adsorbate-free Cu(111), surface Cu atom (bonded to 9 Cu, and to Cl of the adsorbate; 0.1 Å above the adsorbate-free surface's top heavy atom; one of 6 alike) beside the adsorbed product of the step SiH2Cl* → SiH2* + Cl* (earlier: SiH2Cl2 dissociates at its bond to Cl), coverage 1.14 per nm²
functional: PBEsol ΔSCF on r2SCAN+rVV10 geometries
remark: its lab check passed, but had no case like this; the product may have lower forms
core-level Cu 2p3/2 binding energy (from the Fermi level, calibrated to one measured line): 932.55 eV
core-level Cu 2p3/2 binding-energy shift (relative to the substrate's own line): -0.26 eV